fluorite-type SrCl2: theory against experiment

Poisson's ratio
- lab: 0.292
- lab: 0.327 (fluorite, 298 K, Hill average of single-crystal constants, Brillouin scattering elastic constants)
- lab: 0.313 (fluorite, single crystal, 300 K, isotropic Hill average from single-crystal elastic constants, ultrasonic pulse)
- lab: 0.328 (fluorite, 300 K, Hill average from single-crystal constants, resonance)
- calculated, DFT-PBEsol: 0.327
- calculated, LAK: 0.329
- calculated, PBE+D3(BJ): 0.327
- calculated, PBE+D3: 0.327
- calculated, r²SCAN+rVV10: 0.326
- calculated, DFT-PBE: 0.326
- calculated, MS2: 0.325
- calculated, DFT-r2SCAN: 0.323
- calculated, DFT (LDA): 0.332
- calculated, DFT-HSE06: 0.323
- calculated, BEEF-vdW: 0.327
- calculated, PBE0: 0.322
- calculated, SCAN: 0.303
- calculated, optB88-vdW: 0.334

Debye temperature
- lab: 235.7 K (fluorite, single crystal, 300 K, from elastic constants, isotropic Hill average from single-crystal elastic constants, ultrasonic pulse)
- lab: 236.7 K (fluorite, 298 K, from elastic constants, from Hill average velocities, Brillouin scattering elastic constants)
- lab: 238.4 K (fluorite, 300 K, from elastic constants, Hill average from single-crystal constants)
- lab: 224 K (fluorite, calorimetric, from low-temperature specific heat)
- calculated, DFT-PBE: 227.2 K
- calculated, PW91: 233.3 K
- calculated, PET-OMAD-S+D3(BJ) (machine-learned potential): 247.8 K
- calculated, PBE+D3(BJ): 236.2 K
- calculated, SevenNet-0 (machine-learned potential): 244.4 K
- calculated, r²SCAN+rVV10: 246 K
- calculated, DFT (LDA): 250.5 K
- calculated, PET-OMAD-S (machine-learned potential): 235.6 K
- calculated, revPBE+D3: 238.1 K
- calculated, DFT-r2SCAN: 242.4 K
- calculated, DFT-PBEsol: 239.5 K
- calculated, MACE-MPA-0 (machine-learned potential): 229.8 K
- calculated, PET-MAD-S 1.6 (machine-learned potential): 240.4 K

Shear modulus
- lab: 14.41 GPa (fluorite, single crystal, 298 K, isotropic Hill average from single-crystal elastic constants, Brillouin scattering)
- lab: 16.1 GPa (fluorite)
- lab: 14.34 GPa (fluorite, 300 K, Hill average of single-crystal constants, pulse ultrasonic elastic constants)
- calculated, LAK: 16.3 GPa
- calculated, DFT-r2SCAN: 15 GPa
- calculated, r²SCAN+D4: 15.4 GPa
- calculated, optB88-vdW: 14.3 GPa
- calculated, DFT-PBEsol: 14.96 GPa
- calculated, DFT (LDA): 16.78 GPa
- calculated, optB86b-vdW: 14.6 GPa
- calculated, PBE0: 14.4 GPa
- calculated, PW91: 13.93 GPa
- calculated, PET-MAD-S 1.6 (machine-learned potential): 14.91 GPa
- calculated, PET-OMAD-S+D3(BJ) (machine-learned potential): 16.23 GPa
- calculated, PBE+D3(BJ): 14.47 GPa
- calculated, DFT-HSE06: 14.3 GPa
- calculated, DFT-PBE: 13.23 GPa